Simulation summary

compound; case; theory; remark; result
N replacing O, plus added H, near the interface of an amorphous Al2O3 layer on amorphous InGaZnO4; within non-crystalline InGaZnO4, 0.2 Å from interface no. 1; r2SCAN; "one site in one model; the passivant doesn't stay bonded at the defect; not checked against measurements"; dissociation energy for release of a free H atom, defect charge q = +1 in both initial and final states 3.76 eV
N replacing O, plus added H, near the interface of an amorphous HfO2 layer on amorphous In3GaZn2O8; within non-crystalline In3GaZn2O8, 2.6 Å from interface no. 1; r2SCAN; "one site in one model; includes a wider rearrangement of the stack; the passivant doesn't stay bonded at the defect; not checked against measurements"; dissociation energy for release of a free H atom, defect charge q = +1 in both initial and final states 3.68 eV
C on O's site with added H near the interface of amorphous SiO2 on amorphous InGaZnO4; 1.7 Å into the amorphous InGaZnO4 from interface 1; HSE06; "one site in one model; the passivant doesn't stay bonded at the defect; its depth differs with its charge; not checked against measurements"; dissociation energy for release of a free H atom, defect charge q = 0 in both initial and final states 3.40 eV